[optB88-vdW//rev-vdW-DF2] CH2CH adsorbed on Al/Ir-terminated IrAl(110) (remark: the same calculation in rev-vdW-DF2 missed its lab check): formation energy relative to CH₄(g) and H₂(g) = 1.79 eV
[PBEsol ΔSCF on r²SCAN+rVV10 geometries] bare (100)-oriented silicon surface with asymmetric dimers in a primitive (2×2) pattern, Al atom (bonded to O and 2 C, and to Si of the surface) of intact adsorbed AlMe2(OiPr), surface coverage 0.85 nm⁻² (remark: not checked against measurements; at best metastable, as a reacted form is lower): Al 2p3/2 binding energy shift vs. gaseous dimethylaluminum isopropoxide (reference Al bonded to O and 2 C) = -1.64 eV
[r2SCAN] a-In₂O₃, In atom (bonded to 5 O; 3.79 Å from the defect) at interstitial H (charge -1; as H on metal; nearest metals In at 1.9 Å, In at 2.0 Å, In at 2.8 Å, In at 2.8 Å and In at 3.3 Å) (remark: such values missed their lab check, which had only other elements; a learned potential made the glass; usually not the lowest form at this charge): ¹¹⁵In NQCC (C_Q) = 159 MHz, η_Q = 0.63
[r²SCAN+rVV10//rev-vdW-DF2] SiCl₄/Rh(111) adsorption system (remark: the same calculation in rev-vdW-DF2 missed its lab check; the slab's lower magnetic state isn't used): adsorption energy E_ads (negative = bound) = -0.79 eV, formation energy taking HCl(g), SiH₄(g) and H₂(g) as reference states = -4.11 eV
[PBE0-D3(BJ)//ωB97X-D3(BJ)] gaseous 2-C4F8, name: (E)-octafluoro-2-butene: first vertical ionization energy = 11.31 eV, first adiabatic ionization energy = 10.60 eV
[RPBE on r²SCAN geometries] Ti vacancy in amorphous Ti₃₅Al₁₅N₅₀, mean across local environments, one per site (remark: not checked against measurements; a learned potential made the glass; sites were chosen for an easy hop of the host's atom): E_f (vs. bulk Ti) = 2.64 eV
[ωB97M-V/SMD//B3LYP-D4] aqueous cleavage of the Si-H bond of Si(OSiH3)2(SiH3)-H (a cluster model of silicon's native oxide) by F⁻, microsolvated by 3 extra waters, 1 mol/L etchant, associative route (remark: this method missed its lab check; the change with temperature is unreliable): ΔG‡(80 °C, largest rise from reactants or any earlier minimum) = 83.2 kJ mol⁻¹, per-bond log10 TST rate (rate in s⁻¹) for 1 M etchant at T = 80 °C = 0.6
[r²SCAN+rVV10//rev-vdW-DF2] reaction HCl* → Cl* + H* on Al/Sc-terminated Al3Sc(111) precovered with 8.6 Cl per nm², supercell area of 1.16 nm² (remark: the same calculation in rev-vdW-DF2 missed its lab check on clean surfaces' barriers; the clean surface's value is doubtful; it binds differently on the clean surface): transition-state destabilization relative to the clean surface, both energies referenced to the gas (positive = less stable) = 0.45 eV
[RPBE//rev-vdW-DF2] AlHCl₂(ads) → AlHCl(ads) + Cl(ads) on the Co(0001) surface (remark: a bond is so stretched that an adsorbate may be little more than its pieces; the path may not begin at the reactant's pose; the top lies below the separated reactants or products): barrier height from the adsorbed reactant to the transition state = -0.02 eV
[r²SCAN+rVV10] amorphous SiO2 with one OH group to six Si (modelled as Si36O75H6), one HF molecule, at one cell's bottleneck, in a ring of 13 Si and 13 O atoms, centred 2.08 Å from the nearest atom of the undisturbed glass, closest contact H to O 1.59 Å (remark: the glass is a bond-switching model): diffusion jump length λ = 3.8 Å, maximum net displacement of a glass atom in the jump over the barrier = 1.0 Å, ΔE‡ for that one hop from the shallower to the deeper site (coarser settings) = 0.29 eV, E_TS − E(deeper site) for that single hop at coarser settings = 0.55 eV
[RPBE//rev-vdW-DF2] dissociation of cyclo[CH(SiCl₃)CHCHCHCH]* into cyclo[CH(SiCl₂)CHCHCHCH]* and Cl* on the Si-terminated (011) surface of MnP-type RhSi (axes b < a < c): barrier height from the adsorbed reactant to the transition state = 1.37 eV, transition-state level on the energy profile, with the gas-phase reactant as zero = 0.90 eV
[ωB97M-V//ωB97X-D3(BJ)] gaseous SnCl3(OEt), name: trichloro(ethoxo)tin: Cl 3p character of the added electron's orbital in the geometry-optimised anion = 43 %, Sn 5s character of the added electron's orbital in the geometry-optimised anion = 34 %, Sn 5p character of the added electron's orbital in the geometry-optimised anion = 14 %, root-mean-square radius of the excess electron's orbital at the optimized anion geometry = 2.3 Å
[LAK on r²SCAN geometries] amorphous In-Ga-Zn oxide (In:Ga:Zn = 4:2:3), O atom (bonded to 3 In and 1 Ga; 3.03 Å from the defect) at an O vacancy (charge 0; the missing O was bonded to 3 In and 1 Zn; nearest metals In at 1.9 Å, In at 2.2 Å, Zn at 2.3 Å, In at 2.3 Å and Zn at 3.2 Å) (remark: such values missed their lab check; a learned potential made the glass; it may ionize in a larger cell): oxygen-17 quadrupolar coupling C_Q = 2.26 MHz
[a collision-limit estimate on PBE0-D3(BJ)] gas-phase reaction BCl3 → BCl2 + Cl (remark: not checked against measurements): upper-limit estimate of log10(k_∞ / s⁻¹) at T = 200 °C = -36.4, upper-limit estimate of log10(k_∞ / s⁻¹) at T = 300 °C = -27.0, upper-limit estimate of log10(k_∞ / s⁻¹) at T = 400 °C = -20.5
[ωB97M-V/SMD//B3LYP-D4] third intermediate in the aqueous cleavage of the Si-O bond of SiF2-O in the ring SiF2O(SiH2O)3 (a cluster model of SiO2) by HF, 3 further explicit waters, etchant at 1 mol/L, associative path; at this point: adduct: Si-O Wiberg bond order (bond to the leaving group) = 0.60, IAO charge on the central Si atom = 1.95 e, partial charge on the leaving oxygen from intrinsic atomic orbital analysis = -1.04 e
[r²SCAN+rVV10] hydroxylated (1̄11) face of monoclinic-phase ZrO₂ bearing 4.5 bridging OH groups per square nanometer, C atom (in C7H12NOZr; bonded to H, 2 C and Zr; one of 5 alike) of the adsorbed product of the step O-Zr(C5H5)(NMe2)2* + H2O → O-Zr(C5H5)(NMe2)(OH)* + HNMe2 (earlier: ZrCp(NMe2)3 binds at O-H and loses NMe2 as HNMe2), surface coverage 0.75 nm⁻² (remark: the product may have lower forms): C-H bond distance = 1.08 Å, minimum C–C bond length = 1.41 Å, upper end of the C–C bond-length range = 1.42 Å, C-Zr bond distance = 2.58 Å, perpendicular height above the outermost heavy atom of the adsorbate-free substrate = 3.6 Å